First-principles data

Compound & Symmetry & Case & Method & Remark & Result & observed \\
\hline
Ni3Fe & C2/m & - & PBEsol & - & unit-cell edge length a 8.172 Å; unit cell dimension b 2.460 Å; cell parameter along the c axis 4.277 Å; D$_{calc}$ 9.098 g/cm³; mean nearest-neighbor separation 2.458 Å; lattice angle β of the conventional cell 99.99 deg & - \\
YSc3InN5 & Cm & +3.6% uniaxial strain along [010] & r2SCAN & - & hole conductivity effective mass (directional harmonic mean) 0.589 m₀ & - \\
HgAsSe$_{2}$ & R-3m & - & PBE & - & cell volume per atom 23.8 Å3/atom & - \\
Ba$_{5}$OSe$_{4}$ & I4/mmm & - & SevenNet-l3i5 (machine-learned potential) & - & cell volume per atom 34.6 Å3/atom & - \\
AgAlSSe & Cc & - & PET-OMat-S (machine-learned potential) & - & isotropic shear modulus μ (Hill approximation) 18.37 GPa; polycrystalline Young's modulus (Hill) 49.75 GPa; VRH Poisson's ratio 0.354; polycrystalline longitudinal elastic wave velocity v$_{l}$ 4.313 km/s; S-wave velocity of the polycrystalline material 2.050 km/s; Θ$_{D}$ (elastic) 240.2 K & - \\
zinc blende Sn$_{0.5}$Ge$_{0.5}$ & - & - & PET-MAD-S 1.6 (machine-learned potential) & - & cell volume per atom 29.1 Å3/atom & - \\
ScIn$_{3}$O$_{6}$ & R3 & - & SevenNet-l3i5 (machine-learned potential) & - & isotropic shear modulus μ (Hill approximation) 61.17 GPa; polycrystalline Young's modulus (Hill) 162.3 GPa; elastic stiffness constant C$_{11}$ 259.6 GPa; elastic stiffness constant C$_{12}$ 136.4 GPa; elastic stiffness constant C$_{13}$ 105.7 GPa; elastic stiffness constant C$_{33}$ 205.5 GPa & - \\
CoZrP$_{2}$ & P4/nmm & - & PBE & - & cell volume per atom 14.4 Å3/atom & - \\
MgSnN2 & P3m1 & at 8 GPa & PBEsol & without LO-TO splitting & ω$_{max}$(Γ) 689 cm⁻¹ & - \\
Pb2SSe & - & sheet & PBEsol & - & calculated electronic band gap 1.40 eV & - \\
BaMg$_{2}$Bi$_{2}$ & P-3m1 & ε$_{biax}$ = +1.5% in the (0001) plane & PBE0 & - & calculated min. direct gap 1.525 eV & - \\
Sc3GaAl2N6 & Cm & +3.38% shear strain between [100] and [001] & PBE & - & effective mass of electrons 1.10 m₀ & - \\
IrCo$_{2}$ & C2/m & - & WC & doubtful: it includes the strain energy of another functional's geometry & formation enthalpy 0.06 eV/atom & - \\
ilmenite magnesium metastannate & - & - & rigid-ion Morse (force field) & - & cell volume per atom 11.5 Å3/atom & - \\
CuAu-ordered In$_{0.5}$Ga$_{0.5}$P & - & +1.5% strain applied along the [110] axis & HSE06@PBE & - & calculated electronic band gap 1.67 eV & unstrained In0.5Ga0.5P (phase not stated): band gap 1.8 eV \\
Sc2ZrAs2Se2 & Pmmm & - & PET-OMAD-S (machine-learned potential) & - & isotropic shear modulus μ (Hill approximation) 43.77 GPa; polycrystalline Young's modulus (Hill) 112.2 GPa & - \\
ilmenite-type zinc metatitanate & - & +0.8% strain applied along the [11-20] axis & vdW-DF & - & calculated electronic band gap 3.09 eV & unstrained ZnTiO3 (R-3): band gap 3.06 eV \\
GeSi2O6 & C2 & +1.5% biaxial strain in the (100) plane, other dimensions held & r2SCAN & doubtful & hole conductivity effective mass (directional harmonic mean) 3.687 m₀ & - \\
ordered Sn$_{0.5}$Ge$_{0.5}$O$_{2}$ & I-4m2 & - & HSE06@PBE & - & calculated electronic band gap 2.65 eV & - \\
carbon dioxide (CO$_{2}$) & P6$_{2}$22 & at 3 GPa & mBJ & doubtful & hole conductivity effective mass (directional harmonic mean) 2.323 m₀ & - \\
stannous oxide (SnO) & - & ultrathin sheet, uniaxially strained in-plane by +2%, normal to a shortest lattice vector & PBEsol & doubtful & unit cell dimension b 3.846 Å & - \\
TiMo$_{3}$Al$_{2}$C$_{2}$ & P3m1 & -1% strain applied along the [0001] axis & PBEsol & - & average strain perpendicular to the loading direction 0.296 % & - \\
ordered In$_{0.5}$Al$_{0.5}$N & P-4m2 & - & PW91 & - & effective mass of electrons 0.16 m₀ & - \\
SrNbO$_{3}$ & Cmcm & at 5 GPa & PBE & - & electronic DOS in a window of about ±0.2 eV centered on the Fermi energy 0.335 states/eV per atom; enthalpy relative to the Pm-3m phase 110.9 meV/atom & - \\
Ga2AlN3 & R3 & +1.2% biaxial strain in the (0001) plane & PBE & - & cell volume per atom 11.6 Å3/atom & - \\
Li3Ag2MnF8 & Cm & - & PBE+U & - & net magnetization 0.29 μB/atom & - \\
IrCo & R-3m & - & PBE & not the ground state & D$_{calc}$ 16.12 g/cm³; mean nearest-neighbor separation 2.605 Å; unit-cell edge length a 2.666 Å; cell parameter along the c axis 12.61 Å; average nearest-neighbor distance at the 12-coordinate Ir site 2.635 Å & - \\
aluminium niobate (AlNbO$_{4}$) & P-4m2 & at 5 GPa & HSE06@PBE & - & calculated electronic band gap 4.37 eV & - \\
PbSnZr$_{2}$O$_{6}$ & P4/mmm & - & MACE-MPA-0 (machine-learned potential) & - & wavenumber of the lowest-lying optical phonon at the Brillouin zone centre (negative if imaginary) -170.7 cm⁻¹ & - \\
ordered In$_{0.25}$Ga$_{0.75}$Te$_{0.375}$Se$_{0.625}$ & P3m1 & at 1 GPa & r2SCAN+D3(BJ) & - & effective mass of electrons 0.12 m₀ & - \\
Bi$_{2}$RuFeO$_{6}$ & R3 & - & PBEsol & - & electronic DOS in a window of about ±0.2 eV centered on the Fermi energy 0.674 states/eV per atom; maximum local spin moment 3.598 μB & - \\
Ni$_{4}$As$_{3}$Bi & Pmm2 & -1.5% strain applied along the [100] axis & PBEsol & - & electronic DOS in a window of about ±0.2 eV centered on the Fermi energy 0.624 states/eV per atom & - \\